Simulation summary

Task: estimate the WC result for PbHg4S3Se2 (I4mm) (remark: doubtful: it includes the strain energy of another functional's geometry).
Answer: formation energy from the elements -0.29 eV atom⁻¹

Q: What does PET-OMat-S+D3(BJ) (machine-learned potential) give for trigonal YCuTe2 (P-3m1)?
A: The formation energy from the elements is -0.83 eV atom⁻¹.

Q: What does PET-MAD-S 1.6 (machine-learned potential) give for monoclinic Ag5SbSe4 (C2/m)?
A: The formation energy from the elements is -0.09 eV atom⁻¹.

Q: What does PET-OMat-S (machine-learned potential) give for PdAu2Sn4 (R-3m)?
A: The formation energy from the elements is -0.25 eV atom⁻¹.

Task: estimate the BLYP result for PbGe3SSe3 (Cm) (remark: doubtful: it includes the strain energy of another functional's geometry).
Answer: formation energy from the elements -0.23 eV atom⁻¹

Q: What does SevenNet-0 (machine-learned potential) give for monoclinic MgHfSi2O7 (C2)?
A: The formation energy from the elements is -3.05 eV atom⁻¹.

Q: What does r²SCAN give for Cr3W6Ta2 (C2/m)?
A: The formation energy from the elements is 0.14 eV atom⁻¹.

Task: estimate the PBEsol result for orthorhombic CoAl2SO8 (Cmmm).
Answer: formation energy from the elements -1.82 eV atom⁻¹

Task: estimate the r²SCAN result for monoclinic Si5GeSb8 (Cc) (remark: doubtful: it includes the strain energy of another functional's geometry).
Answer: formation energy from the elements 0.33 eV atom⁻¹

Task: estimate the MACE-MPA-0 (machine-learned potential) result for tetragonal MgZrCoRh (P-42m).
Answer: formation energy from the elements -0.44 eV atom⁻¹

Q: What does PET-OMAD-S (machine-learned potential) give for trigonal CsK5As2 (P3m1)?
A: The formation energy from the elements is -0.32 eV atom⁻¹.

Task: estimate the PET-MAD-S 1.6 (machine-learned potential) result for rhombohedral CuTeAsSe (R3m).
Answer: formation energy from the elements 0.02 eV atom⁻¹

Q: What does PET-OMat-S (machine-learned potential) give for Sb3AsSeS2 (Cm) (remark: doubtful: it includes the strain energy of another functional's geometry)?
A: The formation energy from the elements is 0.00 eV atom⁻¹.

Task: estimate the HSE06 result for Sc3RhPd2Ga3 (P-62m) (remark: doubtful: it includes the strain energy of another functional's geometry).
Answer: formation energy from the elements -1.01 eV atom⁻¹

Q: What does SCAN give for In3AlGa2P3Sb3 (P31c) (remark: doubtful: it includes the strain energy of another functional's geometry)?
A: The formation energy from the elements is -0.25 eV atom⁻¹.

Task: estimate the MACE-MPA-0 (machine-learned potential) result for rhombohedral ZnGeS3 (R-3).
Answer: formation energy from the elements -0.32 eV atom⁻¹

Task: estimate the rev-vdW-DF2 result for GaB3N2As2 (P-6m2).
Answer: formation energy from the elements 1.59 eV atom⁻¹

Task: estimate the PBEsol result for monoclinic Ru2Hf2C3 (C2/m).
Answer: formation energy from the elements -0.41 eV atom⁻¹

Q: What does PBEsol give for orthorhombic Co4AgFe (Pmm2)?
A: The formation energy from the elements is 0.19 eV atom⁻¹.

Task: estimate the HSE06 result for monoclinic B2SbAs (Cm) (Cm configuration, 56% heteroatomic pairs).
Answer: formation energy from the elements 0.15 eV atom⁻¹

Task: estimate the r²SCAN result for orthorhombic Rh5RuAl6 (Cmmm).
Answer: formation energy from the elements -1.14 eV atom⁻¹

Task: estimate the LDA result for trigonal CdZn2Se2Te (P3m1) (remark: doubtful: it includes the strain energy of another functional's geometry).
Answer: formation energy from the elements -0.47 eV atom⁻¹

Q: What does SevenNet-l3i5 (machine-learned potential) give for Fe2Rh4InGa (P4/mmm)?
A: The formation energy from the elements is -0.36 eV atom⁻¹.

Q: What does LDA give for cubic HfPdCuIn (F-43m)?
A: The formation energy from the elements is -0.50 eV atom⁻¹.

Q: What does SevenNet-0 (machine-learned potential) give for ScFeSb (P63mc) (remark: doubtful: it relaxed to a cell whose proportions differ from the given one's by over 8%)?
A: The formation energy from the elements is -0.50 eV atom⁻¹.

Task: estimate the PBEsol result for orthorhombic TiTa2Ge6 (C222).
Answer: formation energy from the elements -0.40 eV atom⁻¹

Q: What does rev-vdW-DF2 give for 1T-CrS2?
A: The formation energy from the elements is -0.69 eV atom⁻¹.

Task: estimate the r²SCAN result for monoclinic IrAgCu2 (P2/m) (remark: doubtful: it includes the strain energy of another functional's geometry).
Answer: formation energy from the elements 0.23 eV atom⁻¹

Q: What does r²SCAN give for stannite-type Cu2HgSnTe4?
A: The formation energy from the elements is -0.19 eV atom⁻¹.

Q: What does vdW-DF-cx give for trigonal HfMo3Se2Te6 (P3m1) (remark: doubtful: it includes the strain energy of another functional's geometry)?
A: The formation energy from the elements is -0.42 eV atom⁻¹.

Task: estimate the r²SCAN result for cubic MgSrCaFeO6 (F-43m).
Answer: formation energy from the elements -1.97 eV atom⁻¹

Q: What does mBEEF give for monoclinic ScVTa2O8 (P2) (remark: doubtful: it includes the strain energy of another functional's geometry)?
A: The formation energy from the elements is -3.17 eV atom⁻¹.